Calculated properties

CdSbO2F (P21/m) by r2SCAN+D3(BJ) (remark: without LO-TO splitting) → maximum zone-center phonon frequency (no LO-TO splitting) 676 cm^-1
Ti2BN (Cmcm) by PBEsol (remark: without LO-TO splitting) → maximum zone-center phonon frequency (no LO-TO splitting) 843 cm^-1
BaSrScNbO6 (Cm) by PBEsol (remark: without LO-TO splitting) → maximum zone-center phonon frequency (no LO-TO splitting) 799 cm^-1
TaNb2Sb3 (Imm2) by r²SCAN (remark: without LO-TO splitting) → maximum zone-center phonon frequency (no LO-TO splitting) 234 cm^-1